First-principles data

DFT-PBEsol gives rhombohedral Sb (space group No. 166) (+1% biaxial strain in the (0001) plane) (remark: doubtful) a ħω_p (directional average) of 2.733 eV, a ρ × λ (directional average) of 61.20 10⁻¹⁶ Ω m², a basal-plane ρλ of 52.34 10⁻¹⁶ Ω m² and an out-of-plane (c-axis) ρλ product of 92.59 10⁻¹⁶ Ω m². DFT-PBEsol gives AuAg$_{2}$Sn (space group No. 156) a ħω_p (directional average) of 8.232 eV, an intraband plasma frequency ω$_{p}$ (E ∥ ab) of 8.587 eV, a c-axis Drude plasma frequency of 7.471 eV, a ρ × λ (directional average) of 9.354 10⁻¹⁶ Ω m², a basal-plane ρλ of 8.455 10⁻¹⁶ Ω m² and an out-of-plane (c-axis) ρλ product of 11.88 10⁻¹⁶ Ω m². DFT-r2SCAN predicts that SrCd (space group Pm-3m) (+3.38% shear strain between [001] and [110]) (remark: doubtful: the differences between the cells may be largely numerical noise or rounding) has a ħω_p (directional average) of 5.134 eV and a ρ × λ (directional average) of 14.21 10⁻¹⁶ Ω m². DFT-r2SCAN predicts that fcc Ca (+2% biaxial strain in the (111) plane) (remark: doubtful) has a ħω_p (directional average) of 4.738 eV and an intraband plasma frequency ω$_{p}$ (E ∥ ab) of 4.644 eV.